mBEEF predicts that CsRb2RhO4 (No. 119) (-3% uniaxial strain along [001]) has a theoretical electronic band gap of 0.26 eV.
HSE03 gives TaW7 (P4/mmm) a theoretical electronic band gap of 0.00 eV.
PBEsol gives AuAg4 (No. 87) a theoretical electronic band gap of 0.00 eV.
HSE06+D3(BJ) predicts that GeGaBiSe (P3m1) (on the lattice of GeGaSbSe) has a theoretical electronic band gap of 0.35 eV.